Computed values

| formula | symmetry | theory | remark | net magnetic moment [μB/atom] |
|---|---|---|---|---|
| K2Lu(CO3)(PO4) | #11 | DFT-r2SCAN | - | 0.0 |
| FeScO3 | Pnma | DFT-r2SCAN | - | 0.0 |
| MgHf4N5 | #87 | DFT-PBEsol | - | 0.0 |
| WMo2O8 | #65 | r2SCAN+rVV10 | the magnetic order is undecided | 0.1 |
| CeCuSb2 | #129 | DFT-r2SCAN | the magnetic order is undecided | 0.0 |
| Cu2ZnSnTeSe3 | #8 | r2SCAN+rVV10 | - | 0.0 |
| Ra8Ga8O19 | C2/m | DFT-HSE06 | - | 0.0 |
| Ru16SnSi15 | #225 | DFT-r2SCAN | - | 0.0 |